DFT results

According to HISS, interstitial O in a-InGaZnO₄ at a reduced density of 5.53 g/cm³ (O_a–O_b peroxo species when q = 0, r(O_a–Zn) = 1.96 Å, r(O_a–In) = 2.13 Å, r(O_b–In) = 2.18, 2.24, 2.33 Å) (remark: a learned potential made the glass; not checked against measurements, and a related check on crystals missed; one site in one model; includes a lasting rearrangement of the glass) has a transition level below conduction band (0/-2) of 0.97 eV and a transition level above valence band (0/-2) of 2.47 eV.